[r²SCAN] TaPd7Al12 (P3m1, no. 156), spin polarization neglected: E_f = -0.61 eV atom⁻¹
[r²SCAN] W8Mo2N11 (Cmmm, no. 65): E_f = -0.40 eV atom⁻¹